Calculated properties

At the PBE0-D3(BJ) on r2SCAN+rVV10 geometries level, the reaction Mg-O + NH3 → Mg-NH2 + H-O of one molecule with one Mg-O bond in CaMgSi₂O₆ in the amorphous state (one 1.99-Å bond chosen as typical, the Mg under attack bonded to 5 O, the departing O to 1 Si, 1 Mg and 1 Ca at 101° and 114° to that bond) (remark: not checked against measurements; a learned potential made the glass; other bonds change too; the search is unsure in glasses with a metal) shows an initial-state energy (molecule next to the bond) referenced to the free gas and the bare glass of -0.14 eV. At the rev-vdW-DF2 on r2SCAN+rVV10 geometries level, the reaction Si-O + CH3OH → Si-OCH3 + H-O of one molecule with one Si-O bond in phosphosilicate glass with one P to eight Si (modelled as Si32P4O74) (at one 1.61 Å bond picked as typical, with the attacked Si bonded to 4 O, and the leaving O to 2 Si at an angle of 162° to the bond) (remark: not checked against measurements; the glass is a bond-switching model) shows an initial-state energy (molecule next to the bond) referenced to the free gas and the bare glass of -0.42 eV. At the r2SCAN+rVV10 level, the reaction Se-Se + H2S → Se-SH + H-Se of one molecule with one Se-Se bond in GeSe₂ in the amorphous state (at one 2.34 Å bond picked for a low transition state and for a low product, with the attacked Se bonded to 1 Se and 1 Ge, and the leaving Se to 1 Se and 1 Ge at an angle of 101° to the bond) (remark: not checked against measurements; a learned potential made the glass; counted from a lower form of the glass) shows an initial-state energy (molecule next to the bond) referenced to the free gas and the bare glass of -0.48 eV. According to r2SCAN+rVV10, the reaction Ge-Se + H2 → Ge-H + H-Se of one molecule with one Ge-Se bond in GeSe in the amorphous state (one typical 2.4 Å bond, attacked Ge coordination: 2 Se + 2 Ge, leaving Se coordination: 2 Ge, angle at leaving Se: 96°) (remark: not checked against measurements; a learned potential made the glass) has an initial-state energy (molecule next to the bond) referenced to the free gas and the bare glass of 0.06 eV. At the PBE0-D3(BJ) on r2SCAN+rVV10 geometries level, the reaction Ga-O + NH3 → Ga-NH2 + H-O of one molecule with one Ga-O bond in Ga₂O₃ in the amorphous state (one 1.79 Å bond screened for low saddle-point and product energies, nearest neighbours 4 O for the attacked Ga and 2 Ga for the leaving O, whose bond angle is 103°) (remark: not checked against measurements; a learned potential made the glass; other bonds change too; the search is unsure in glasses with a metal; includes a lasting rearrangement of the glass) shows an initial-state energy (molecule next to the bond) referenced to the free gas and the bare glass of -1.09 eV. According to PBE0-D3(BJ) on r2SCAN+rVV10 geometries, the reaction Si-C + HBr → Si-Br + H-C of one molecule with one Si-C bond in a-SiC:H with 42 at.% H (modeled as Si₄₀C₄₄H₆₀) (one 1.88 Å site chosen for a low transition-state energy, attacked Si having 3 C and 1 Si nearest neighbours, leaving C having 2 H and 2 Si, at angles of 111°, 111° and 112° to the bond) (remark: not checked against measurements; the glass is a bond-switching model) has an initial-state energy (molecule next to the bond) referenced to the free gas and the bare glass of -0.36 eV.